crystal & symmetry & functional & density of states at the Fermi level [per eV per atom] \\
\hline
InIr4La2Ge3 & P-4m2 & DFT (r2SCAN) & 0.61 \\